According to r²SCAN, Ca3Co3N5 (P-1) has an elastic stiffness C11 of 201 GPa, an elastic stiffness C12 of 86.2 GPa, an elastic stiffness C13 of 70.5 GPa, an elastic stiffness C22 of 175 GPa, an elastic stiffness C23 of 87.4 GPa and an elastic stiffness C33 of 190 GPa. According to r2SCAN+U, BiNi2FeO6 (R3) has an elastic stiffness C15 of -6.4 GPa. At the r²SCAN level, MgAs2O4 (P42/mbc) shows an elastic stiffness C11 of 78.7 GPa, an elastic stiffness C12 of 65.7 GPa, an elastic stiffness C13 of 29.6 GPa, an elastic stiffness C33 of 172 GPa, an elastic stiffness C44 of 42.4 GPa and an elastic stiffness C66 of 55.3 GPa. According to r²SCAN, GdTi6Sn4 (R-3m) has an elastic stiffness C11 of 185 GPa, an elastic stiffness C12 of 52.9 GPa, an elastic stiffness C13 of 50.3 GPa, an elastic stiffness C33 of 232 GPa, an elastic stiffness C44 of 41.4 GPa and an elastic stiffness C14 of -12.9 GPa. At the r²SCAN level, NiIrGa (C2/m) shows an elastic stiffness C11 of 322 GPa, an elastic stiffness C12 of 202 GPa, an elastic stiffness C13 of 144 GPa, an elastic stiffness C22 of 316 GPa, an elastic stiffness C23 of 168 GPa and an elastic stiffness C33 of 395 GPa. At the r²SCAN level, Mg2Ag3Zn2 (C2/m) shows an elastic stiffness C44 of 59.1 GPa, an elastic stiffness C55 of 38.6 GPa, an elastic stiffness C66 of 50.3 GPa, an elastic stiffness C15 of 25.0 GPa, an elastic stiffness C25 of 1.6 GPa and an elastic stiffness C35 of -21.9 GPa. According to r²SCAN, La4Mg3Ni2 (P2/m) has an elastic stiffness C46 of -2.2 GPa. At the r2SCAN+U level, Na2Mn3O7 (P-1) shows an elastic stiffness C11 of 110 GPa, an elastic stiffness C12 of 90.6 GPa, an elastic stiffness C13 of 37.3 GPa, an elastic stiffness C22 of 173 GPa, an elastic stiffness C23 of 61.3 GPa and an elastic stiffness C33 of 249 GPa.